rev-vdW-DF2 run on the reaction CCHCH2CCCH2CH2CO* + O* → CCHCHCCCH2CH2CO* + OH* on Ru(0001) finished: C-H separation at the saddle point for the dissociating bond = 1.46 angstrom, transition-state H–O distance for the bond being formed = 1.19 angstrom, imaginary frequency of the transition state (magnitude, rigid slab) = 1468 cm^-1, Bader charge on the adsorbate in the transition state (net) = -1.90 e, ZPE correction to the forward barrier = -0.18 eV